Computed values

hydroxylated (101) face of α-cristobalite SiO₂ with 4.9 OH nm⁻² present as single silanols, band of the O-H stretch of hydrogen-bonded OH bonded to Si (the higher in wavenumber of 2 such; one mode per cell) at the reacting site after the step O-H* + SiMe3(OMe) → O-SiMe2(OMe)* + CH4, in-plane cell area of 1.6 nm²
functional: rev-vdW-DF2
remark: not checked against measurements; the product may have lower forms
IR intensity per cell with the field normal to the surface: 210 km/mol